4H-SiC [P63mc], C on Si's site next to C on Si's site, in its lowest form at each charge by DFT (r2SCAN) (remark: the pair may not be bound; not checked against measurements) => Ω$_{rel}$ at q = 0 -19.2 Å3, slope of the defect formation energy versus biaxial strain in the (001) plane (tensile positive) for charge state 0 501 meV/%, minimum ∂E$_{form}$/∂ε over orientations, uniaxial tension along [100] with lateral relaxation, charge state 0 196 meV/%, strain derivative of the defect formation energy for uniaxial stress along [100] (tensile strain positive), charge state 0, maximum over defect orientations 210 meV/%
baddeleyite (zirconium(IV) oxide), defect pair of a Ca-for-Zr substitution and a H interstitial, most stable configuration of each charge state by hybrid DFT (HSE06) (remark: the pair may not be bound; not checked against measurements) => relaxation volume of the defect with charge -3, electron chemical potential at the VBM 10.6 Å3, relaxation volume for q = -3, E$_{F}$ at the CBM 12.4 Å3, gradient of formation energy against tensile biaxial strain, (001) plane, charge -3, p-type limit (E$_{F}$ at VBM) -293 meV/%, strain coefficient of the formation energy for uniaxial stress along [100], tension positive, charge state q = -3, E$_{F}$ = VBM -170 meV/%
HfO2 [Pca21], Sc on Hf's site next to a vacancy of O, in its lowest form at each charge by DD-r²SCAN (remark: not checked against measurements) => relaxation volume of the defect with charge -1, electron chemical potential at the VBM -1.2 Å3, relaxation volume for q = -1, E$_{F}$ at the CBM -3.1 Å3, gradient of formation energy against tensile biaxial strain, (001) plane, charge -1, p-type limit (E$_{F}$ at VBM) 7 meV/%, strain coefficient of the formation energy for uniaxial stress along [100], tension positive, charge state q = -1, E$_{F}$ = VBM 26 meV/%
wurtzite aluminium nitride [P6$_{3}$mc, no. 186], defect pair of a B-for-Al substitution and a Hf-for-Al substitution, most stable configuration of each charge state by DFT (r2SCAN) (remark: the spin is unsure; not checked against measurements) => relaxation volume of the defect with charge -1, electron chemical potential at the VBM 5.5 Å3, relaxation volume for q = -1, E$_{F}$ at the CBM -1.2 Å3, gradient of formation energy against tensile biaxial strain, (001) plane, charge -1, p-type limit (E$_{F}$ at VBM) -269 meV/%, dE_f/dε for uniaxial stress ∥ [100] (ε > 0 in tension, q = -1, E$_{F}$ = E$_{VBM}$, min. over orientations) -142 meV/%, strain coefficient of the formation energy (tension positive) for uniaxial loading along [100] with free lateral relaxation, most positive over orientations, charge -1, Fermi level at E$_{V}$ -36 meV/%